Simulation summary

1. TiCrNi3Si (space group R3m, No. 160): r²SCAN site magnetic moment (max.) 3.21 Bohr magnetons, magnetic polarization J 0.00 T, magnitude of the spin polarization at the Fermi level 0.0 %, lowest energy among non-FM spin configurations, referenced to FM -38 meV per magnetic atom
2. Fe3Te3O14 (space group P1, No. 1): r²SCAN+U (remark: the magnetic order is undecided) site magnetic moment (max.) 3.92 Bohr magnetons, magnetic polarization J 0.21 T, lowest energy among non-FM spin configurations, referenced to FM -75 meV per magnetic atom
3. Ba2FeO4 (space group C2/m, No. 12): r²SCAN site magnetic moment (max.) 2.88 Bohr magnetons, magnetic polarization J 0.00 T, lowest energy among non-FM spin configurations, referenced to FM -9.8 meV per magnetic atom
4. GdSbTe (space group P4/nmm, No. 129): r²SCAN+rVV10 site magnetic moment (max.) 7.07 Bohr magnetons, magnetic polarization J 0.00 T, magnitude of the spin polarization at the Fermi level 0.0 %, lowest energy among non-FM spin configurations, referenced to FM -6 meV per magnetic atom